Simulation summary

According to r2SCAN+rVV10, HfMnSc2Se6 in P-31m has a mean atomic volume of 23.6 Å3/atom.